crystal & space group & case & method & remark & bond-stretching force constant k between O and its nearest N neighbor [eV/Å²] & O–In stretching force constant for the 2 nearest In neighbors [eV/Å²] \\
\hline
wurtzite InN & P63mc & interstitial O, charge +1, 1 unpaired electron & DFT-PBEsol & from a small supercell, whose images affect the defect strongly; the host's gap nearly or wholly closes in this functional; rough, as an atom is too loosely held to be harmonic & 31.3 & 4.7 \\